DFT results

At the HISS level, Sn_Ga + H near the interface of amorphous SiO2 on amorphous InGaZnO4 (2.6 Å into the a-InGaZnO4 from interface 1) (remark: one site in one model; shallow levels aren't counted) shows a stable charge across the gap of amorphous InGaZnO4 of 2 e.
According to r2SCAN, Si on Ga's site with added H near the interface of amorphous Al2O3 on amorphous InGaZnO4 (2.1 Å into the amorphous InGaZnO4 from interface 1) (remark: one site in one model; shallow levels aren't counted) has a stable charge across the gap of amorphous InGaZnO4 of 2 e.